Task: estimate the HSE result for V_Sb^0 (site 1 of 2) in Al6 As3 P1 Sb2 (space group Pm, no. 6) (supercell of 24 atoms).
Answer: calculated widest gap in the density of states around EF 0.270 eV and calculated E_gap (HOMO-LUMO) 0.000 eV